LAK + Boltzmann transport with a constant mean free path predicts that B11 TiAu (r2SCAN structure) (remark: not checked against measurements) has a transverse orbital magnetoresistance Δρ/ρ (averaged over three axes, with field times mean free path at 100 T nm) of 0.24 %, a transverse orbital magnetoresistance Δρ/ρ (averaged over three axes, with field times mean free path at 1000 T nm) of 15 %, a longitudinal orbital magnetoresistance Δρ/ρ (averaged over three axes, with field times mean free path at 100 T nm) of 0.091 % and a longitudinal orbital magnetoresistance Δρ/ρ (averaged over three axes, with field times mean free path at 1000 T nm) of 3.9 %.

transition-state theory on ωB97M-V//r2SCAN+rVV10 predicts that the reaction O-H* + O-AlCl2* → (O)2AlCl* + HCl (later ligand exchange; following O-H* + AlCl3 → O-AlCl2* + HCl; the grafted Al is bonded to one O and one OH of the surface) on Si(100)-2×1 covered by OH and H (one each per dimer), same-side OH arrangement along the dimer row (1.18 nm² cell) (remark: r2SCAN+rVV10 missed its lab check on barriers; the products lie above the transition state) has a log10 of the rate constant of crossing the barrier in s⁻¹ (100 °C) of -1.0, a log10 of the rate constant of crossing the barrier in s⁻¹ (200 °C) of 1.9, a log10 of the rate constant of crossing the barrier in s⁻¹ (300 °C) of 3.8 and a log10 of the rate constant of crossing the barrier in s⁻¹ (400 °C) of 5.2.

rev-vdW-DF2 gives the reaction AlH3(N(CH3)3)* → AlH2(N(CH3)3)* + H* on Al-terminated θ-CuAl2(001) a Al-H distance in the transition state (breaking bond) of 2.58 Å, a magnitude of the transition state's imaginary frequency (rigid slab) of 654 cm-1, a net Bader charge on the adsorbate in the transition state of -1.00 e and a zero-point correction to the forward barrier of -0.07 eV.

PBEsol on HSE06 geometries predicts that the (C<sub>Si</sub>–V<sub>Si</sub>) defect complex in 4H-silicon carbide in P6<sub>3</sub>mc, no. 186 (4H polytype, charge -3, spin 1/2, on the hexagonal site of Si and the quasi-cubic site of Si, about Cs symmetry, nucleus: Si with 4 C at 1.87 to 1.89 Å, 4.64 Å from the atom with the most spin, mean of 2 alike) has a net spin on the atom (in its Voronoi cell) of 0.008 electrons.

PBE0-D3(BJ)//ωB97X-D3(BJ) predicts that dissociative ionization of gaseous Si(SH)<sub>4</sub> to Si(SH)<sub>3</sub>⁺ + SH + 2e⁻ by electron impact (remark: not checked against measurements) has a thermochemical threshold energy at 0 K of 10.36 eV.

r2SCAN+rVV10 predicts that charge-compensated Co-doped tetragonal Hf<sub>0.5</sub>Zr<sub>0.5</sub>O<sub>2</sub> (P42/nmc) with Co on 3.12% of cation sites and vacancies on 1.56% of O sites (stress-free, one quasi-random Zr16Hf15CoO63 cell) has a volume per cation site of 33.20 Å³ and a net spin moment of the cell (from a start with parallel spins) of 3 μB.

harmonic transition-state theory on RPBE//rev-vdW-DF2 gives CH<sub>3</sub>CH<sub>2</sub>CH<sub>2</sub>CH<sub>3</sub>* → CH<sub>3</sub>CH<sub>2</sub>CH<sub>2</sub>CH<sub>2</sub>* + H* on Ni(111) a log10 of the backward rate constant in s⁻¹ (300 °C, per site at unit coverages) of 9.6 and a log10 of the reaction probability per collision from the gas (300 °C) of -14.5.

r2SCAN+rVV10 predicts that lanthanum-doped wurtzite Al<sub>0.67</sub>Sc<sub>0.33</sub>N (8.33% of cation sites) (stress-free, one quasi-random Al28Sc16La4N48 cell) has a mean Bader charge of Al of 2.49 e, a mean Bader charge of Sc of 1.87 e, a mean Bader charge of La of 1.79 e and a mean Bader charge of N of -2.22 e.